When the gas-phase reaction CoCl2(py) → CoCl2 + pyridine (py: pyridine) is calculated with ωB97M(2)//PBE0-D3(BJ) (remark: this method missed its lab check), the BDE at 298 K is 125.0 kJ/mol.
We ran r²SCAN-D4//PBE0-D3(BJ) on the gas-phase reaction VCl3(NMe2) → VCl3 + NMe2 (remark: not checked against measurements) and found that its BDE at 298 K is 283.9 kJ/mol.
We ran ωB97M-V//PBE0-D3(BJ) on the gas-phase reaction Ge(Me-amd)2 → Ge(Me-amd) + Me-amd (Me-amd: N,N'-dimethylacetamidinato) (remark: not checked against measurements) and found that its BDE at 298 K is 295.8 kJ/mol, its ΔG$_r$ at 298 K and 1 bar is 237 kJ/mol, its ΔG$_r$ at 500 K and 1 bar is 193 kJ/mol and its ΔG$_r$ at 700 K and 1 bar is 149 kJ/mol.
When the gas-phase reaction Y(dmae)3 → Y(dmae)2 + dmae (dmae: 2-dimethylaminoethoxo) is calculated with r²SCAN-D4//PBE0-D3(BJ) (remark: not checked against measurements; the functionals disagree widely), the BDE at 298 K is 486.5 kJ/mol.